Computed values

According to DFT (PBEsol), KBiSTe (space group R3m) has an elastic constant C33 of 49.58 GPa, an elastic constant C44 of 20.27 GPa, a polycrystalline Poisson's ratio ν (Hill average) of 0.263, a longitudinal acoustic velocity (polycrystalline average) of 3.264 km/s, a transverse elastic wave velocity in the polycrystal of 1.852 km/s and a Debye temperature ΘD from the average sound velocity of 195.2 K.
According to hybrid DFT (HSE06), Nb2NiAl3 (space group P63/mmc) has a volume of 15 Å³/atom.
At the MACE-MPA-0 (machine-learned potential) level, Co3Si2 (space group R-3m) (remark: without LO-TO splitting) shows a highest-frequency Γ mode without LO–TO splitting of 417 1/cm.
At the DFT (LDA) level, Ba2SiS2Se2 (space group P21/m) (remark: doubtful) shows an electron effective mass of 1.01 mₑ.
According to AM05, IrAuCu2 (space group R3m) has a N(E) within ~0.2 eV of EF of 0.646 states/eV per atom and an average Fermi velocity of 4.221 10⁵ m/s.
At the DFT (PBEsol) level, W2ZnSi3 (space group P4mm) shows a N(E) within ~0.2 eV of EF of 0.623 states/eV per atom, a shear modulus (VRH average) of 94.04 GPa, a Young's modulus E in the Hill approximation of 245.1 GPa, an elastic constant C11 of 260.1 GPa, an elastic constant C12 of 224.8 GPa and an elastic constant C13 of 127.8 GPa.
At the hybrid DFT (HSE06) level, Sr2SiO4 (space group P21/m) (at 4 GPa) shows a calculated energy gap of 6.6 eV.
According to r2SCAN+D3(BJ), ordered In0.8Al0.2P (space group Imm2) has a heat of formation of -0.4 eV/atom.